Calculated properties

Formula; Space group; Case; Theory; Calculated bandgap energy [eV]
As1 In5 N2 Sb2; Cm; (010) face, t_film = 6.0 Å; hybrid DFT (HSE06); 0.96
ZrCoGe; Pnma; (001) surface, 14.3 Å film; hybrid DFT (HSE06); 0.00